{"formula": "1T-VSe₂", "case": "Bi replacing Se, 1 in 18", "xc": "r²SCAN+D3(BJ)", "remark": "doubtful: the cells may differ in a second way, such as a distortion that only some of them made, so their differences needn't come from the stated change", "DOS within ~0.4 eV of E_F [states/eV per atom]": 0.453, "spin polarization near the Fermi level [%]": 57.62, "total magnetization of the cell [μB]": 11.09, "largest atomic spin magnetic moment [μB]": 1.486}
{"formula": "RhPt₂Al₃", "case": "(110)-oriented slab, about 8 Å thick, with Ru for the outermost Al", "xc": "GGA-PBEsol", "net magnetic moment μ [μB/atom]": 0.36}
{"formula": "BaBiO3", "sg": "P-1", "xc": "r²SCAN", "median of the energy distribution of optical transitions [eV]": 2.668}
{"formula": "Mo₃PtSeS₃Te₄", "sg": "R3m", "xc": "r²SCAN", "calculated density [g/cm3]": 7.016, "average nearest-neighbour interatomic distance [angstrom]": 2.505, "cell parameter a [angstrom]": 7.211, "cell length c [angstrom]": 18.42, "mean separation ⟨d⟩ between sulfur and its 3 closest neighbors [angstrom]": 2.399, "mean separation ⟨d⟩ between selenium and its 3 closest neighbors [angstrom]": 2.473}
{"formula": "Ti3Ga2N", "sg": "P4132", "xc": "HSE", "remark": "doubtful: it includes the strain energy of another functional's geometry", "ΔE_f [eV per atom]": -0.99}
{"formula": "BaAuNiSn₂", "sg": "P4/nmm", "case": "(100) surface, 7.0 Å film", "xc": "r²SCAN", "DOS within ~0.2 eV of E_F [states/eV per atom]": 0.627}
{"formula": "Na₄TcO₅", "sg": "I4", "xc": "r²SCAN", "cell parameter a [angstrom]": 7.079, "cell length c [angstrom]": 4.989}
{"formula": "Mg₃Y₃Ir₂Al", "sg": "P31m", "case": "Ag replacing Ir, 1 in 6", "xc": "vdW-DF3-opt2", "DOS within ~0.4 eV of E_F [states/eV per atom]": 0.641}